According to DFT (PBEsol), neutral Li at an interstitial site (Li_i) in low quartz (SiO2) (27 atoms per supercell) has a maximum host-atom displacement of 0.174 Å.
According to DFT (PBE), a neutral Si interstitial in CoNiSi4 [P4/mmm] (24-atom cell) has a maximum host-atom displacement of 1.927 Å.
At the DFT (PBE) level, neutral Cu at an interstitial site (Cu_i) in hexagonal LiMnF3 [P6322] (30 atoms per supercell) (remark: not the ground state) shows a maximum host-atom displacement of 0.214 Å.
According to DFT (PBEsol), neutral Li at an interstitial site (Li_i) in rock-salt PbTe [Fm-3m] (32 atoms per supercell) has a maximum host-atom displacement of 0.268 Å.